According to r2SCAN meta-GGA, the bcc Mo(110) / Ca-terminated CrB-type CaSi(010) junction (listed from the bottom up, matched at 15:6 surface cells, strained by up to 0.5%, each crystal's close-packed rows turned from the last one's by 19°) (remark: an idealized interface; a layer is distorted or partly rebuilt; a lower structure may exist) has a Bader charge transfer per unit area, bottom Mo (positive when this Mo donates electrons) of -0.8 e/nm² and a net Bader charge per unit area on the top CaSi of 0.8 e/nm².